Calculated properties

Q: What does r2SCAN give for Mg on Ti's site next to a vacancy of O in anatase TiO2 (space group I41/amd) (charge 0) (remark: such values missed their lab check, which had only other elements)?
A: The ΔE_B(Ti 2p) relative to the perfect crystal (initial state, mean of 2 atoms 2.6 Å from the defect centre) is -0.57 eV and the ΔE_B(Ti 2p) relative to the perfect crystal (initial state, mean of 2 atoms 3.8 Å from the defect centre) is -0.23 eV.